DFT results

Crystal, Space group, Case, Functional, Remark, Result
MoSSe, "P2_1/m, no. 11", -, rVV10, -, lowest ω_opt(Γ) (< 0 if imaginary) 120.8 cm^-1
Ta2TiSi3C6, "P3m1, no. 156", applied [0001]–[11-20] shear of +2.4%, DFT (LDA), -, density of states N(E) averaged over approximately EF ± 0.4 eV 0.317 states/eV per atom
Rb2Cs2HgP2, "R-3m, no. 166", -, DFT (r2SCAN), without LO-TO splitting, top zone-centre optical mode 321 cm^-1
Hf4GaPb, "I422, no. 97", -, TM, -, calculated E_gap 0.00 eV
TiMoGe2Si2, "Amm2, no. 38", uniaxial strain ε = +2% along [001], MS2, -, density of states N(E) averaged over approximately EF ± 0.2 eV 0.414 states/eV per atom
CaMgVI6, "P312, no. 149", (0001)-plane biaxial strain: -1%, rVV10, -, maximum local spin moment 2.722 μ_B; strain-induced change in total energy 1.148 meV atom⁻¹; mean in-plane stress (negative in compression) -0.522 GPa
MgScPt, "I4mm, no. 107", -, hybrid DFT (HSE06), -, lowest ω_opt(Γ) (< 0 if imaginary) 142.2 cm^-1
YNb2B6, "P6/mmm, no. 191", -, DFT (PBEsol), -, intrinsic resistivity at 300 K 9.2 micro-ohm cm